Calculations on BaGe<sub>2</sub>Te<sub>3</sub>Se<sub>2</sub> (Fd-3m) (temperature: 300) with r2SCAN+rVV10 yield a largest principal value of the r2SCAN BTE lattice thermal conductivity tensor at room temperature of 0.38 W/m-K, an isotopically pure average lattice thermal conductivity at room temperature (r2SCAN, BTE) of 0.38 W/m-K, a fractional four-phonon contribution to the inverse lifetime of heat-carrying phonons at room temperature from Boltzmann transport theory at the r2SCAN level of 17.3 %, a phonon mean free path at 50% cumulative lattice thermal conductivity at room temperature (BTE, r2SCAN) of 18.4 nm, a r2SCAN phonon thermal conductivity in the a direction at room temperature from Boltzmann transport theory of 0.38 W/m-K and a b-axis κ<sub>l</sub> at room temperature obtained by solving the BTE with the r²SCAN functional of 0.38 W/m-K. With r2SCAN+rVV10, we obtain for TlHg3Cd3GeAs3Se12 (R3) (temperature: 300) a largest principal value of the r2SCAN BTE lattice thermal conductivity tensor at room temperature of 0.22 W/m-K, an isotopically pure average lattice thermal conductivity at room temperature (r2SCAN, BTE) of 0.19 W/m-K, a fractional four-phonon contribution to the inverse lifetime of heat-carrying phonons at room temperature from Boltzmann transport theory at the r2SCAN level of 23.8 %, a phonon mean free path at 50% cumulative lattice thermal conductivity at room temperature (BTE, r2SCAN) of 0.9 nm, a r2SCAN phonon thermal conductivity in the a direction at room temperature from Boltzmann transport theory of 0.18 W/m-K and a b-axis κ<sub>l</sub> at room temperature obtained by solving the BTE with the r²SCAN functional of 0.18 W/m-K. With DFT-r2SCAN, we obtain for Bi<sub>6</sub>CeO<sub>12</sub> (P1) (temperature: 300) a largest principal value of the r2SCAN BTE lattice thermal conductivity tensor at room temperature of 1.90 W/m-K, an isotopically pure average lattice thermal conductivity at room temperature (r2SCAN, BTE) of 1.64 W/m-K, a fractional four-phonon contribution to the inverse lifetime of heat-carrying phonons at room temperature from Boltzmann transport theory at the r2SCAN level of 12.1 %, a phonon mean free path at 50% cumulative lattice thermal conductivity at room temperature (BTE, r2SCAN) of 23.0 nm, a r2SCAN phonon thermal conductivity in the a direction at room temperature from Boltzmann transport theory of 1.56 W/m-K and a b-axis κ<sub>l</sub> at room temperature obtained by solving the BTE with the r²SCAN functional of 1.56 W/m-K. Calculations on ZnMg<sub>2</sub>F<sub>6</sub> (Cmmm) (temperature: 300) with DFT-r2SCAN yield a largest principal value of the r2SCAN BTE lattice thermal conductivity tensor at room temperature of 13.52 W/m-K, an isotopically pure average lattice thermal conductivity at room temperature (r2SCAN, BTE) of 9.48 W/m-K, a fractional four-phonon contribution to the inverse lifetime of heat-carrying phonons at room temperature from Boltzmann transport theory at the r2SCAN level of 9.0 %, a phonon mean free path at 50% cumulative lattice thermal conductivity at room temperature (BTE, r2SCAN) of 13.4 nm, a r2SCAN phonon thermal conductivity in the a direction at room temperature from Boltzmann transport theory of 8.47 W/m-K and a b-axis κ<sub>l</sub> at room temperature obtained by solving the BTE with the r²SCAN functional of 6.09 W/m-K.